Calculated properties

Calculations on Y<sub>4</sub>N<sub>3</sub> in I4/mmm, #139 with r2SCAN yield a magnetic moment of 0.00 μB/atom.
With r2SCAN, we obtain for InAl<sub>3</sub>O<sub>6</sub> in P4<sub>2</sub>/mcm, #132 a magnetic moment of 0.00 μB/atom.
With r²SCAN+U, we obtain for Mg2CoSe3 in Imm2 a magnetic moment of 0.00 μB/atom.
Calculations on GeRuO<sub>3</sub> in Cm, #8 with r2SCAN yield a magnetic moment of 0.01 μB/atom.
With r²SCAN+rVV10, we obtain for TaPd<sub>2</sub>Se<sub>4</sub> in C2/m, #12 a magnetic moment of 0.00 μB/atom.
Calculations on Zn<sub>2</sub>GeO<sub>3</sub> in P2<sub>1</sub>, #4 with r2SCAN yield a magnetic moment of 0.00 μB/atom.
With r²SCAN+rVV10, we obtain for ScAs3S6 in P21/c a magnetic moment of 0.00 μB/atom.
With r²SCAN+rVV10, we obtain for Zn<sub>4</sub>PF<sub>5</sub> in P2, #3 a magnetic moment of 0.00 μB/atom.
Calculations on NaIn<sub>4</sub>PbSb<sub>3</sub> in P-43m, #215 with r²SCAN+rVV10 yield a magnetic moment of 0.00 μB/atom.
With r²SCAN+rVV10, we obtain for Co2PtS3 in I4/mmm a magnetic moment of 0.00 μB/atom.
Calculations on Ni9N in P321 with r2SCAN (remark: the magnetic order is undecided) yield a magnetic moment of 0.42 μB/atom.
With r2SCAN, we obtain for BaSnSb<sub>2</sub>S<sub>6</sub> in Cc, #9 a magnetic moment of 0.00 μB/atom.
With r2SCAN, we obtain for PtHfIrO<sub>6</sub> in P2<sub>1</sub>/c, #14 (remark: the magnetic order is undecided) a magnetic moment of 0.00 μB/atom.
Calculations on MnPd5Pt3 in P31m with r2SCAN yield a magnetic moment of 0.67 μB/atom.
Calculations on Al<sub>2</sub>BiSb in P2, #3 with r²SCAN+rVV10 yield a magnetic moment of 0.00 μB/atom.
Calculations on BiSc<sub>2</sub>F<sub>3</sub> in P2/m, #10 with r²SCAN+rVV10 yield a magnetic moment of 0.00 μB/atom.
Calculations on CsPaSe3 in Cmcm with HSEsol yield a magnetic moment of 0.00 μB/atom.
Calculations on Nb<sub>2</sub>MoO<sub>7</sub> in P2<sub>1</sub>/c, #14 with HSE06+D3 yield a magnetic moment of 0.00 μB/atom.
Calculations on nickel disilicide in Cmcm, #63 with r2SCAN yield a magnetic moment of 0.00 μB/atom.
With r2SCAN, we obtain for Sc<sub>2</sub>W<sub>3</sub>N<sub>6</sub> in P6<sub>3</sub>/mcm, #193 a magnetic moment of 0.00 μB/atom.
With r²SCAN+U, we obtain for Bi<sub>17</sub>W<sub>3</sub>O<sub>33</sub> in P1, #1 (remark: the magnetic order is undecided) a magnetic moment of 0.02 μB/atom.
With r2SCAN, we obtain for ReCoCu<sub>2</sub>AuGe in Pmma, #51 (remark: the magnetic order is undecided) a magnetic moment of 0.18 μB/atom.
With r2SCAN, we obtain for Ti<sub>3</sub>B<sub>2</sub> in P4/mbm, #127 a magnetic moment of 0.00 μB/atom.
With r²SCAN+rVV10, we obtain for BaTeO<sub>2</sub>(SO<sub>4</sub>) in P2<sub>1</sub>, #4 a magnetic moment of 0.00 μB/atom.